Simulation summary

With r2SCAN+rVV10, we obtain for SrV2O5 [Pmmn, No. 59] (remark: or more) an electron mass in the heaviest direction of 50 mₑ and a hole mass in the heaviest direction of 50 mₑ.

With G0W0 with spin-orbit coupling, we obtain for InAsSe [Pbam, No. 55] a calculated band gap of 1.42 eV.